Computed values

When an O atom (bonded to 2 In and 1 Zn; 3.69 Å from the defect) at an O vacancy (charge 0; the missing O was bonded to 3 In; nearest metals In at 1.6 Å, In at 2.0 Å, In at 2.1 Å, Zn at 3.6 Å and Zn at 3.6 Å) in amorphous In-Zn-O with In:Zn = 2:1 is calculated with r²SCAN (remark: not checked against measurements; a learned potential made the glass; with the core hole its sign may differ), the initial-state O 1s core-level binding energy shift relative to the O average in the defect-free film is -0.38 eV and the initial-state O 1s core-level shift (CLS) from the same atom's binding energy in the pristine structure is 0.06 eV.